Relaxed structures from a DFT study of Ru on Mg's site in MgZnO2 (Pmc21)

They can include metastable forms and reference structures, such as a clean host or a free molecule. Learned potentials proposed many of the starting structures, and made any amorphous part.

A periodic cell (Mg15O32RuZn16, charge +4, net moment 2 μB), relaxed in HSE06 with forces of up to 0.39 eV/Å left:
64
Lattice="-6.5291 5.614 5.1527 -6.5291 5.614 -5.1527 -6.5291 -5.614 5.1527" pbc="T T T"
Mg -9.788 4.665 -2.562
Mg -6.534 4.559 -2.531
O -8.168 3.754 -1.974
O -4.899 3.755 -1.974
O -9.788 6.53 -1.941
Zn -11.442 3.947 -0.073
Zn -11.198 9.219 -0.086
Mg -9.694 0.896 -0.05
Mg -3.371 0.896 -0.05
Mg -6.533 0.983 0.014
Zn -8.162 3.731 0.017
Zn -4.905 3.73 0.017
Mg -9.795 6.536 0.047
Mg -13.062 6.595 0.024
Ru -13.07 0.924 0.307
O -11.527 1.799 0.478
O -13.061 10.392 0.507
O -8.179 1.87 0.609
O -4.888 1.869 0.608
O -13.062 4.693 0.632
O -9.805 4.659 0.602
O -6.533 4.716 0.641
O -11.42 7.469 0.619
O -13.06 0.935 2.455
Mg -9.808 -0.949 2.591
Mg -6.533 -0.925 2.552
Zn -8.144 1.84 2.579
Zn -4.922 1.84 2.579
Mg -6.534 4.584 2.625
Mg -13.063 4.68 2.612
Mg -9.805 4.65 2.559
Zn -14.676 7.479 2.603
Zn -11.45 7.48 2.603
Zn -14.786 1.918 2.733
Zn -11.337 1.919 2.735
O -8.153 -1.861 3.159
O -4.914 -1.861 3.159
O -9.807 0.916 3.211
O -6.533 0.917 3.211
O -14.69 3.746 3.187
O -11.435 3.747 3.187
O -8.182 3.739 3.166
O -4.884 3.739 3.166
O -16.333 6.517 3.167
O -13.063 6.543 3.199
O -9.792 6.518 3.166
Zn -8.154 -1.667 5.08
Zn -8.399 3.605 5.066
Mg -9.802 0.922 5.199
Zn -14.662 3.771 5.188
Zn -11.464 3.771 5.188
Mg -13.063 0.951 5.335
O -8.072 -3.811 5.63
O -13.063 4.719 5.75
O -9.792 -0.954 5.755
O -14.682 1.861 5.767
O -11.444 1.861 5.767
O -8.176 1.855 5.772
O -16.323 4.697 5.774
O -9.803 4.697 5.774
Mg -9.79 -0.964 7.711
Zn -14.804 1.928 7.742
Zn -11.321 1.928 7.741
O -13.06 0.899 8.729

A periodic cell (Mg15O32RuZn16, charge +3, net moment 1 μB), relaxed in HSE06 with forces of up to 0.22 eV/Å left:
64
Lattice="-6.5291 5.614 5.1527 -6.5291 5.614 -5.1527 -6.5291 -5.614 5.1527" pbc="T T T"
Mg -9.796 4.655 -2.561
Mg -6.532 4.548 -2.518
O -8.174 3.747 -1.97
O -4.888 3.749 -1.969
O -9.806 6.528 -1.943
Zn -11.445 3.869 -0.063
Zn -11.224 9.244 -0.09
Mg -9.744 0.922 -0.049
Mg -3.349 0.917 -0.049
Mg -6.54 0.979 0.003
Zn -8.164 3.736 0.025
Zn -4.904 3.739 0.025
Mg -9.793 6.538 0.047
Mg -13.058 6.584 0.022
Ru -13.104 0.895 0.364
O -11.509 1.817 0.545
O -13.024 10.359 0.542
O -8.187 1.866 0.602
O -4.893 1.868 0.601
O -13.058 4.689 0.629
O -9.815 4.657 0.605
O -6.534 4.737 0.614
O -11.421 7.477 0.61
Mg -9.798 -0.952 2.588
Mg -6.529 -0.932 2.553
O -13.075 0.916 2.617
Zn -8.146 1.849 2.577
Zn -4.929 1.852 2.576
Mg -13.057 4.674 2.611
Mg -9.803 4.655 2.566
Mg -6.533 4.659 2.618
Zn -14.693 7.474 2.6
Zn -11.432 7.478 2.598
Zn -14.799 1.921 2.71
Zn -11.329 1.92 2.659
O -8.149 -1.87 3.145
O -4.894 3.753 3.15
O -4.914 -1.868 3.153
O -9.797 0.917 3.214
O -6.536 0.916 3.206
O -11.426 3.749 3.196
O -14.694 3.754 3.191
O -8.166 3.752 3.159
O -16.342 6.525 3.159
O -13.06 6.546 3.185
O -9.78 6.526 3.162
Zn -8.148 -1.7 5.075
Zn -8.358 3.626 5.069
Mg -9.809 0.936 5.2
Mg -13.059 0.959 5.174
Zn -14.666 3.763 5.195
Zn -11.451 3.754 5.194
O -8.093 -3.768 5.676
O -13.057 4.718 5.747
O -9.783 -0.949 5.753
O -14.667 1.849 5.752
O -11.461 1.851 5.769
O -8.169 1.86 5.764
O -16.323 4.705 5.768
O -9.787 4.707 5.77
Mg -9.789 -0.954 7.713
Zn -14.716 1.881 7.755
Zn -11.418 1.878 7.776
O -13.064 0.918 8.691

A periodic cell (Mg15O32RuZn16, charge +2), relaxed in HSE06 with forces of up to 0.20 eV/Å left:
64
Lattice="-6.5291 5.614 5.1527 -6.5291 5.614 -5.1527 -6.5291 -5.614 5.1527" pbc="T T T"
Mg -6.539 4.582 -2.535
O -8.179 3.742 -1.984
O -4.898 3.742 -1.984
O -9.816 6.523 -1.96
Mg -9.742 0.921 -0.053
Mg -3.336 0.922 -0.053
Zn -11.441 3.839 -0.064
Zn -11.328 9.288 -0.067
Mg -6.539 0.966 -0.009
Zn -8.164 3.743 0.008
Zn -4.915 3.743 0.009
Mg -9.799 6.554 0.024
Ru -13.067 0.929 0.287
O -11.456 1.84 0.565
O -8.179 1.865 0.587
O -4.9 1.865 0.587
O -13.069 4.675 0.609
O -9.816 4.67 0.593
O -6.54 4.736 0.596
O -11.436 7.476 0.592
O -13.069 10.311 0.575
Mg -6.54 -0.946 2.549
Mg -9.804 -0.962 2.574
Mg -3.274 -0.962 2.575
Zn -8.151 1.855 2.569
Zn -4.928 1.854 2.57
Mg -13.068 4.66 2.592
Mg -9.804 4.653 2.559
Mg -6.539 4.668 2.588
Zn -14.7 7.474 2.581
Zn -11.436 7.474 2.581
Zn -14.779 1.901 2.661
Zn -11.357 1.901 2.66
O -13.068 0.914 2.935
O -8.161 -1.878 3.142
O -4.918 -1.877 3.141
O -8.168 3.751 3.143
O -4.909 3.751 3.143
O -16.35 6.525 3.15
O -9.787 6.524 3.15
O -9.791 0.909 3.192
O -6.539 0.907 3.188
O -14.705 3.752 3.174
O -11.431 3.752 3.174
O -13.069 6.534 3.171
Mg -13.068 0.952 5.048
Zn -8.168 -1.774 5.089
Zn -8.28 3.674 5.086
Mg -9.808 0.94 5.176
Mg -6.539 0.955 5.158
Zn -14.685 3.742 5.173
Zn -11.451 3.743 5.173
O -8.152 -3.773 5.719
O -9.792 -0.944 5.746
O -14.668 1.839 5.737
O -11.468 1.839 5.737
O -8.172 1.862 5.744
O -13.068 4.705 5.738
O -16.338 4.697 5.751
O -9.799 4.697 5.751
Mg -9.803 -0.96 7.712
Zn -14.697 1.865 7.729
Zn -11.439 1.865 7.728
O -13.068 0.913 8.593

A periodic cell (Mg15O32RuZn16, charge +1, net moment 5 μB), relaxed in HSE06:
64
Lattice="-6.5291 5.614 5.1527 -6.5291 5.614 -5.1527 -6.5291 -5.614 5.1527" pbc="T T T"
Mg -6.539 4.632 -2.519
O -8.182 3.737 -1.991
O -4.896 3.737 -1.99
O -9.81 6.523 -1.975
Mg -9.761 0.939 -0.007
Mg -3.317 0.939 -0.007
Mg -6.539 0.954 0
Zn -8.177 3.731 -0.007
Zn -4.901 3.731 -0.007
Zn -11.423 3.804 -0.013
Mg -9.803 6.557 -0.004
Zn -11.384 9.306 -0.016
O -11.377 1.897 0.618
O -8.163 1.86 0.595
O -4.915 1.86 0.595
O -13.068 4.684 0.604
O -9.793 4.694 0.606
O -6.539 4.689 0.567
O -11.431 7.454 0.595
O -13.069 10.226 0.63
Mg -6.539 4.605 2.524
Mg -9.805 -0.96 2.574
Mg -6.539 -0.957 2.574
Mg -3.274 -0.96 2.575
Zn -8.163 1.855 2.577
Zn -4.915 1.855 2.578
Mg -13.068 4.66 2.58
Mg -9.797 4.655 2.576
Zn -14.696 7.47 2.58
Zn -11.441 7.471 2.58
Zn -14.719 1.876 2.651
Zn -11.417 1.876 2.65
O -8.17 -1.873 3.165
O -4.909 -1.874 3.165
O -13.068 0.916 3.155
O -9.798 0.909 3.178
O -6.54 0.908 3.187
O -8.166 3.745 3.166
O -4.913 3.744 3.166
O -14.704 3.758 3.164
O -11.433 3.758 3.164
O -16.342 6.527 3.181
O -13.068 6.527 3.181
O -9.795 6.528 3.181
Ru -6.539 -4.673 5.145
Zn -8.184 -1.81 5.14
Mg -9.804 0.943 5.149
Mg -13.068 0.951 5.145
Zn -8.225 3.692 5.137
Zn -14.692 3.756 5.15
Zn -11.445 3.756 5.149
Mg -6.539 0.95 5.157
O -8.177 1.84 5.747
O -14.701 1.865 5.715
O -11.435 1.865 5.715
O -8.23 -3.716 5.771
O -9.814 -0.92 5.759
O -16.337 4.692 5.755
O -13.069 4.697 5.757
O -9.801 4.692 5.755
Mg -9.811 -0.959 7.729
Zn -14.755 1.893 7.679
Zn -11.381 1.892 7.68
O -13.068 0.908 8.245

A periodic cell (Mg15O32RuZn16, net moment 4 μB), relaxed in HSE06:
64
Lattice="-6.5291 5.614 5.1527 -6.5291 5.614 -5.1527 -6.5291 -5.614 5.1527" pbc="T T T"
Mg -9.78 4.662 -2.58
Mg -6.517 4.634 -2.514
O -8.165 3.742 -1.983
O -4.871 3.742 -1.974
O -9.793 6.528 -1.971
Mg -9.788 0.956 -0.009
Mg -6.535 0.96 -0.012
Mg -3.298 0.961 -0.011
Zn -8.168 3.731 0.003
Zn -4.881 3.74 0.008
Zn -11.418 3.765 -0.011
Mg -13.049 6.581 0
Mg -9.776 6.553 -0.002
Zn -11.347 9.305 -0.03
O -11.344 1.922 0.626
O -8.156 1.854 0.587
O -4.916 1.859 0.588
O -13.049 4.711 0.599
O -9.777 4.698 0.61
O -6.527 4.684 0.57
O -11.4 7.444 0.586
O -13.003 10.103 0.664
Mg -6.522 4.641 2.544
Mg -9.793 -0.946 2.571
Mg -6.516 -0.945 2.573
Zn -14.702 1.895 2.636
Zn -11.42 1.884 2.593
Zn -8.16 1.857 2.57
Zn -4.894 1.858 2.57
Mg -13.047 4.67 2.571
Mg -9.781 4.662 2.578
Zn -14.69 7.481 2.569
Zn -11.418 7.484 2.567
O -8.155 -1.847 3.147
O -4.884 3.746 3.146
O -4.886 -1.848 3.157
O -13.062 0.919 3.183
O -9.791 0.919 3.181
O -6.526 0.922 3.183
O -8.15 3.744 3.158
O -14.682 3.781 3.173
O -11.418 3.771 3.171
O -16.321 6.54 3.176
O -13.052 6.541 3.169
O -9.786 6.537 3.176
Zn -8.17 -1.772 5.125
Mg -9.805 0.972 5.148
Zn -8.177 3.711 5.137
Mg -13.051 0.961 5.176
Zn -14.669 3.766 5.157
Zn -11.418 3.762 5.152
Ru -6.667 -4.745 5.252
O -8.165 1.844 5.738
O -14.692 1.881 5.714
O -11.42 1.888 5.728
O -8.314 -3.603 5.793
O -9.812 -0.882 5.758
O -16.309 4.701 5.753
O -13.042 4.712 5.757
O -9.77 4.707 5.751
Mg -9.787 -0.941 7.722
Zn -14.7 1.884 7.707
Zn -11.417 1.883 7.731
O -13.058 0.916 8.182

A periodic cell (Mg15O32RuZn16, charge -1, net moment 3 μB), relaxed in HSE06 with forces of up to 0.16 eV/Å left:
64
Lattice="-6.5291 5.614 5.1527 -6.5291 5.614 -5.1527 -6.5291 -5.614 5.1527" pbc="T T T"
Mg -9.773 4.676 -2.572
Mg -6.518 4.657 -2.318
O -9.766 6.546 -1.985
O -8.193 3.747 -1.912
O -4.852 3.729 -1.908
Mg -3.206 0.936 -0.014
Mg -9.823 0.961 -0.015
Mg -6.51 0.959 -0.028
Zn -11.439 3.778 0.002
Mg -9.775 6.593 -0.022
Zn -11.393 9.367 -0.02
Zn -8.207 3.713 0.069
Zn -4.848 3.722 0.066
O -8.148 1.816 0.567
O -4.87 1.828 0.585
O -11.319 1.977 0.62
O -6.525 4.675 0.575
O -13.061 4.76 0.592
O -9.793 4.75 0.599
O -11.404 7.482 0.567
O -13.012 10.049 0.918
Zn -8.191 1.809 2.545
Zn -11.461 1.874 2.545
Zn -14.68 7.528 2.542
Mg -9.809 -0.952 2.577
Mg -6.526 -0.943 2.567
Zn -4.877 1.85 2.564
Zn -14.638 1.878 2.56
Mg -6.57 4.642 2.569
Mg -16.318 4.671 2.575
Mg -13.065 4.682 2.557
Mg -9.825 4.661 2.556
Zn -11.429 7.508 2.555
O -8.216 3.685 3.057
O -4.897 3.743 3.133
O -8.162 -1.825 3.163
O -4.888 -1.807 3.163
O -9.819 0.901 3.181
O -6.523 0.924 3.169
O -14.685 3.776 3.161
O -11.452 3.776 3.167
O -16.298 6.543 3.161
O -9.812 6.535 3.161
O -13.058 6.555 3.151
O -13.053 0.948 3.286
Ru -6.636 -5.18 4.941
Mg -9.79 0.978 5.142
Mg -6.531 1.008 5.139
Zn -14.678 3.766 5.14
Zn -11.43 3.756 5.142
Zn -8.167 3.815 5.07
Zn -8.134 -1.855 5.156
Mg -13.049 0.986 5.264
O -14.706 1.9 5.743
O -11.394 1.892 5.749
O -8.169 1.91 5.707
O -8.187 -3.689 5.76
O -9.776 -0.884 5.768
O -16.305 4.7 5.755
O -13.056 4.712 5.751
O -9.818 4.691 5.767
Zn -14.745 1.916 7.73
Zn -11.359 1.937 7.738
O -13.043 1 8.09

A periodic cell (Mg15O32RuZn16, charge -2, net moment 2 μB), relaxed in HSE06 with forces of up to 0.14 eV/Å left:
64
Lattice="-6.5291 5.614 5.1527 -6.5291 5.614 -5.1527 -6.5291 -5.614 5.1527" pbc="T T T"
Mg -6.468 4.715 -2.142
O -9.773 6.505 -1.976
O -8.157 3.76 -1.939
O -4.866 3.621 -1.76
Mg -6.543 0.927 -0.056
Zn -11.442 9.45 -0.132
Ru -12.84 0.311 -0.044
Mg -9.847 0.921 -0.033
Mg -3.223 0.91 -0.023
Zn -11.467 3.817 -0.046
Mg -9.792 6.62 -0.012
Zn -8.21 3.719 0.075
Zn -4.811 3.687 0.19
O -8.173 1.815 0.545
O -11.348 2.012 0.538
O -4.903 1.756 0.576
O -6.53 4.672 0.6
O -13.08 4.791 0.55
O -9.815 4.755 0.571
O -11.428 7.563 0.561
O -11.996 -0.394 1.464
Mg -10.013 -0.94 2.43
Mg -6.587 -0.95 2.536
Mg -3.244 -0.967 2.542
Zn -14.658 1.85 2.485
Zn -11.541 1.781 2.488
Zn -8.226 1.809 2.538
Zn -4.88 1.771 2.541
Mg -9.836 4.625 2.535
Mg -13.054 4.651 2.513
Zn -14.687 7.534 2.516
Mg -6.526 4.601 2.625
Mg -16.27 4.681 2.586
Zn -11.444 7.488 2.568
O -8.218 3.691 3.011
O -4.825 3.667 2.969
O -8.262 -1.784 3.108
O -4.924 -1.817 3.12
O -14.652 3.744 3.119
O -11.457 3.721 3.132
O -13.086 6.521 3.121
O -16.298 6.569 3.144
O -9.854 0.905 3.165
O -6.556 0.913 3.156
O -9.843 6.485 3.156
O -13.143 1.03 3.421
Zn -8.189 -1.813 5.099
Mg -9.794 1.021 5.131
Mg -6.544 1.05 5.121
Zn -14.61 3.693 5.095
Zn -11.399 3.724 5.117
Zn -7.977 3.946 5.068
Mg -13.075 0.989 5.349
O -16.186 4.645 5.613
O -8.272 -3.629 5.712
O -8.161 1.99 5.684
O -13.023 4.684 5.723
O -9.791 4.658 5.73
O -9.77 -0.82 5.787
O -14.725 1.875 5.826
O -11.415 1.88 5.814
Zn -14.777 1.923 7.815
Zn -11.439 1.881 7.81
O -13.131 0.933 8.272

A periodic cell (Mg15O32RuZn16, charge -4), relaxed in HSE06:
64
Lattice="-6.5291 5.614 5.1527 -6.5291 5.614 -5.1527 -6.5291 -5.614 5.1527" pbc="T T T"
Mg -6.456 4.799 -2.512
O -9.78 6.477 -1.988
O -8.12 3.773 -1.939
O -4.931 3.621 -1.816
Mg -6.612 0.901 -0.055
Zn -11.472 3.906 -0.108
Zn -11.482 9.473 -0.115
Ru -12.749 0.312 0.019
Mg -3.239 0.893 -0.044
Mg -9.788 6.602 -0.031
Mg -10.033 0.797 0.057
Zn -8.173 3.703 0.059
Zn -4.878 3.689 0.143
O -11.492 2.093 0.33
O -4.953 1.732 0.525
O -8.261 1.777 0.543
O -13.1 4.834 0.534
O -9.805 4.74 0.573
O -11.418 7.514 0.553
O -6.543 4.61 0.713
O -11.552 0.011 1.66
Mg -6.594 -0.958 2.511
Mg -3.209 -0.977 2.506
Mg -9.994 -0.893 2.469
Zn -14.635 1.808 2.463
Zn -11.527 1.765 2.486
Zn -8.204 1.841 2.543
Zn -4.864 1.751 2.491
Mg -13.046 4.645 2.487
Mg -9.812 4.614 2.543
Zn -11.464 7.484 2.549
Mg -16.283 4.659 2.594
Zn -14.698 7.527 2.569
Mg -6.504 4.622 2.764
O -4.8 3.61 2.941
O -8.213 3.695 3.042
O -8.258 -1.784 3.125
O -4.91 -1.78 3.061
O -6.537 0.901 3.131
O -14.633 3.736 3.085
O -11.453 3.688 3.096
O -13.088 6.493 3.133
O -9.865 6.48 3.142
O -16.293 6.541 3.177
O -9.732 0.944 3.283
O -13.206 1.005 3.482
Zn -8.214 -1.779 5.108
Mg -6.56 1.091 5.095
Zn -14.582 3.62 5.052
Zn -11.402 3.684 5.111
Mg -9.784 1.041 5.205
Zn -7.869 4.019 5.171
Mg -13.075 0.906 5.411
O -16.124 4.524 5.635
O -8.414 -3.551 5.75
O -9.827 4.649 5.706
O -13.026 4.656 5.701
O -9.821 -0.822 5.786
O -14.73 1.832 5.821
O -11.427 1.871 5.842
O -8.156 1.978 5.752
Zn -14.787 1.922 7.811
Zn -11.457 1.865 7.907
O -13.157 0.963 8.16

A periodic cell (Mg15O32RuZn16, charge -3, net moment 1 μB), relaxed in HSE06 with forces of up to 0.12 eV/Å left:
64
Lattice="-6.5291 5.614 5.1527 -6.5291 5.614 -5.1527 -6.5291 -5.614 5.1527" pbc="T T T"
Mg -6.475 4.742 -2.404
O -9.783 6.499 -1.987
O -8.143 3.763 -1.947
O -4.921 3.619 -1.806
Zn -11.467 3.874 -0.083
Zn -11.502 9.477 -0.105
Mg -9.942 0.867 0.014
Mg -6.58 0.915 -0.049
Mg -3.246 0.904 -0.036
Mg -9.791 6.624 -0.021
Ru -12.791 0.354 0.053
Zn -8.185 3.718 0.057
Zn -4.868 3.698 0.148
O -11.423 2.071 0.448
O -8.222 1.8 0.549
O -13.098 4.81 0.538
O -4.93 1.755 0.556
O -9.805 4.757 0.572
O -11.431 7.547 0.559
O -6.543 4.639 0.683
O -11.674 -0.115 1.578
Mg -10.005 -0.916 2.434
Mg -6.596 -0.954 2.52
Mg -3.232 -0.966 2.522
Zn -11.517 1.74 2.476
Zn -14.65 1.821 2.462
Zn -4.88 1.781 2.524
Mg -13.047 4.633 2.496
Mg -9.823 4.612 2.542
Zn -14.696 7.518 2.548
Zn -8.209 1.844 2.552
Mg -16.284 4.663 2.603
Zn -11.458 7.475 2.56
Mg -6.525 4.635 2.713
O -4.83 3.655 2.989
O -8.266 -1.79 3.11
O -4.919 -1.793 3.086
O -6.546 0.908 3.145
O -14.644 3.725 3.083
O -11.453 3.689 3.111
O -8.211 3.706 3.064
O -13.089 6.492 3.134
O -9.856 6.479 3.147
O -9.776 0.922 3.228
O -16.304 6.553 3.164
O -13.185 0.994 3.439
Zn -8.205 -1.812 5.1
Mg -6.557 1.067 5.111
Zn -14.592 3.648 5.062
Zn -11.395 3.696 5.108
Mg -9.784 1.018 5.17
Zn -7.905 3.99 5.154
Mg -13.075 0.934 5.365
O -16.155 4.576 5.588
O -8.307 -3.631 5.697
O -8.161 1.975 5.727
O -13.023 4.667 5.708
O -9.809 4.659 5.717
O -9.801 -0.843 5.792
O -14.72 1.849 5.822
O -11.42 1.866 5.817
Zn -14.766 1.908 7.816
Zn -11.453 1.877 7.845
O -13.126 0.952 8.232

A periodic cell (Mg15O32RuZn16, charge +1, net moment 1 μB), relaxed in HSE06:
64
Lattice="-6.5291 5.614 5.1527 -6.5291 5.614 -5.1527 -6.5291 -5.614 5.1527" pbc="T T T"
Mg -6.538 4.541 -2.565
O -8.187 3.73 -1.971
O -4.89 3.729 -1.97
O -9.793 6.529 -1.972
Zn -11.452 3.835 -0.052
Zn -11.347 9.279 -0.061
Mg -9.807 0.958 -0.026
Mg -6.54 0.968 -0.013
Mg -3.273 0.961 -0.026
Zn -8.171 3.739 0.017
Zn -4.907 3.74 0.018
Mg -9.775 6.556 0.011
Ru -13.071 0.823 0.3
O -11.461 1.948 0.575
O -8.186 1.855 0.583
O -4.894 1.855 0.583
O -13.068 4.722 0.609
O -9.805 4.687 0.597
O -6.54 4.727 0.597
O -11.408 7.447 0.592
O -13.065 10.086 0.589
Mg -9.812 -0.96 2.572
Mg -3.267 -0.96 2.571
Mg -6.539 -0.936 2.554
Zn -8.168 1.848 2.565
Zn -4.911 1.848 2.565
Zn -14.754 1.917 2.597
Zn -11.383 1.916 2.597
Mg -13.068 4.671 2.584
Mg -9.807 4.662 2.566
Mg -6.539 4.655 2.593
Zn -14.718 7.466 2.578
Zn -11.418 7.466 2.578
O -13.069 0.881 2.938
O -8.162 -1.861 3.131
O -4.916 -1.862 3.131
O -8.18 3.738 3.133
O -4.898 3.738 3.132
O -9.815 0.916 3.18
O -6.54 0.922 3.185
O -14.699 3.764 3.185
O -11.437 3.763 3.184
O -16.363 6.53 3.167
O -13.069 6.545 3.169
O -9.773 6.53 3.167
Mg -13.068 0.945 5.038
Zn -8.156 -1.775 5.1
Zn -8.258 3.667 5.092
Mg -9.832 0.944 5.163
Mg -6.539 0.978 5.16
Zn -14.691 3.752 5.179
Zn -11.444 3.752 5.178
O -8.15 -3.66 5.728
O -9.804 -0.924 5.75
O -14.657 1.848 5.742
O -11.48 1.849 5.742
O -8.199 1.835 5.745
O -16.347 4.707 5.749
O -13.068 4.714 5.744
O -9.789 4.709 5.748
Mg -9.8 -0.952 7.718
Zn -14.666 1.86 7.751
Zn -11.471 1.86 7.751
O -13.069 0.878 8.556

A periodic cell (Mg15O32RuZn16, charge +3, net moment 3 μB), relaxed in HSE06 with forces of up to 0.14 eV/Å left:
64
Lattice="-6.5291 5.614 5.1527 -6.5291 5.614 -5.1527 -6.5291 -5.614 5.1527" pbc="T T T"
Mg -6.526 4.49 -2.573
Mg -9.783 4.661 -2.564
O -8.175 3.736 -1.963
O -4.884 3.733 -1.956
O -9.777 6.532 -1.957
Zn -11.46 3.899 -0.052
Zn -11.257 9.241 -0.07
Mg -9.764 0.929 -0.023
Mg -3.31 0.949 -0.025
Mg -6.536 0.982 0.01
Zn -8.168 3.733 0.026
Zn -4.897 3.739 0.031
Mg -9.783 6.541 0.03
Mg -13.06 6.607 0.024
Ru -13.087 0.849 0.337
O -11.56 1.895 0.515
O -13.014 10.206 0.528
O -8.192 1.862 0.604
O -4.886 1.867 0.605
O -13.061 4.731 0.631
O -9.81 4.666 0.605
O -6.535 4.721 0.641
O -11.403 7.455 0.618
O -13.077 0.867 2.488
Mg -9.81 -0.953 2.588
Mg -6.531 -0.921 2.554
Zn -8.157 1.842 2.578
Zn -4.915 1.841 2.579
Zn -14.786 1.936 2.648
Mg -6.531 4.591 2.632
Mg -13.062 4.685 2.605
Mg -9.803 4.653 2.57
Zn -14.698 7.464 2.604
Zn -11.43 7.464 2.602
Zn -11.36 1.924 2.654
O -8.15 -1.851 3.148
O -4.914 -1.857 3.153
O -9.827 0.921 3.191
O -6.536 0.926 3.205
O -11.438 3.746 3.189
O -8.182 3.733 3.16
O -4.877 3.732 3.153
O -14.687 3.754 3.193
O -16.359 6.524 3.183
O -13.064 6.549 3.195
O -9.773 6.52 3.181
Zn -8.145 -1.696 5.096
Zn -8.308 3.643 5.089
Mg -9.811 0.943 5.179
Zn -14.67 3.775 5.19
Zn -11.438 3.782 5.187
Mg -13.064 0.945 5.253
O -8.066 -3.662 5.669
O -13.055 4.719 5.749
O -9.793 -0.925 5.757
O -14.667 1.857 5.768
O -11.46 1.864 5.766
O -8.186 1.854 5.771
O -16.33 4.706 5.77
O -9.772 4.719 5.768
Mg -9.79 -0.956 7.719
Zn -14.774 1.923 7.749
Zn -11.358 1.921 7.745
O -13.084 0.839 8.759

A periodic cell (Mg15O32RuZn16, charge +3, net moment 1 μB), relaxed in HSE06 with forces of up to 0.54 eV/Å left:
64
Lattice="-6.5291 5.614 5.1527 -6.5291 5.614 -5.1527 -6.5291 -5.614 5.1527" pbc="T T T"
Mg -9.798 4.657 -2.561
Mg -6.533 4.543 -2.515
O -8.175 3.748 -1.97
O -4.891 3.748 -1.969
O -9.798 6.53 -1.942
Zn -11.45 3.886 -0.067
Zn -11.222 9.237 -0.086
Mg -9.733 0.924 -0.048
Mg -3.339 0.925 -0.048
Mg -6.535 0.976 0.005
Zn -8.166 3.737 0.024
Zn -4.901 3.738 0.024
Mg -9.789 6.541 0.046
Mg -13.06 6.588 0.02
Ru -13.069 0.892 0.36
O -11.504 1.835 0.523
O -13.05 10.35 0.524
O -8.18 1.869 0.603
O -4.891 1.87 0.603
O -13.062 4.696 0.631
O -9.816 4.66 0.604
O -6.534 4.734 0.621
O -11.42 7.473 0.611
Mg -9.798 -0.954 2.59
Mg -6.533 -0.931 2.554
O -13.067 0.905 2.557
Zn -8.146 1.85 2.578
Zn -4.923 1.851 2.578
Mg -13.062 4.673 2.613
Mg -9.807 4.656 2.566
Mg -6.534 4.654 2.625
Zn -14.693 7.473 2.6
Zn -11.432 7.474 2.6
Zn -14.792 1.918 2.676
Zn -11.335 1.917 2.663
O -8.152 -1.864 3.15
O -4.916 -1.864 3.151
O -9.8 0.917 3.212
O -6.534 0.918 3.204
O -14.695 3.747 3.192
O -11.43 3.745 3.193
O -8.171 3.751 3.158
O -4.895 3.752 3.156
O -16.341 6.523 3.162
O -13.062 6.546 3.187
O -9.784 6.523 3.163
Zn -8.147 -1.717 5.082
Zn -8.37 3.623 5.068
Mg -9.81 0.932 5.199
Mg -13.062 0.963 5.227
Zn -14.67 3.763 5.193
Zn -11.452 3.761 5.193
O -8.09 -3.771 5.67
O -13.061 4.715 5.749
O -9.782 -0.95 5.755
O -14.671 1.854 5.768
O -11.456 1.855 5.772
O -8.173 1.858 5.763
O -16.329 4.709 5.77
O -9.792 4.711 5.771
Mg -9.788 -0.956 7.717
Zn -14.714 1.881 7.776
Zn -11.416 1.88 7.781
O -13.063 0.919 8.684

A periodic cell (Mg15O32RuZn16, charge +4, net moment 2 μB), relaxed in DD-RSH-CAM with forces of up to 0.16 eV/Å left:
64
Lattice="-6.5291 5.614 5.1527 -6.5291 5.614 -5.1527 -6.5291 -5.614 5.1527" pbc="T T T"
Mg -9.778 4.678 -2.563
Mg -6.533 4.582 -2.532
O -8.157 3.768 -1.979
O -4.91 3.768 -1.979
O -9.774 6.534 -1.939
Mg -9.679 0.877 -0.055
Mg -3.387 0.877 -0.055
Zn -11.441 3.969 -0.075
Zn -11.188 9.215 -0.087
Mg -6.534 0.974 0.014
Zn -8.164 3.727 0.02
Zn -4.904 3.726 0.02
Mg -9.79 6.536 0.042
Mg -13.062 6.599 0.017
Ru -13.06 0.915 0.28
O -11.54 1.78 0.446
O -13.063 10.407 0.499
O -8.179 1.858 0.602
O -4.888 1.858 0.602
O -13.063 4.707 0.632
O -9.8 4.669 0.606
O -11.417 7.461 0.612
O -6.534 4.701 0.673
O -13.063 0.939 2.38
Mg -9.819 -0.936 2.59
Mg -6.534 -0.918 2.552
Zn -8.154 1.833 2.576
Zn -4.913 1.833 2.576
Mg -6.534 4.55 2.647
Mg -13.063 4.686 2.608
Mg -9.807 4.655 2.558
Zn -14.666 7.483 2.599
Zn -11.459 7.483 2.599
Zn -14.767 1.917 2.724
Zn -11.358 1.917 2.725
O -8.162 -1.839 3.158
O -4.905 -1.839 3.158
O -9.822 0.92 3.214
O -6.534 0.917 3.21
O -14.689 3.748 3.182
O -11.437 3.749 3.182
O -8.193 3.733 3.166
O -4.874 3.733 3.166
O -16.316 6.515 3.175
O -13.062 6.539 3.205
O -9.809 6.515 3.175
Zn -8.155 -1.648 5.078
Zn -8.409 3.6 5.066
Mg -9.807 0.922 5.195
Zn -14.656 3.768 5.185
Zn -11.47 3.768 5.185
Mg -13.063 0.939 5.463
O -8.053 -3.837 5.598
O -9.796 -0.945 5.759
O -8.18 1.847 5.764
O -14.685 1.858 5.782
O -11.441 1.857 5.782
O -16.315 4.694 5.778
O -13.063 4.718 5.757
O -9.81 4.694 5.778
Mg -9.789 -0.959 7.711
Zn -14.842 1.949 7.754
Zn -11.284 1.948 7.755
O -13.063 0.875 8.739
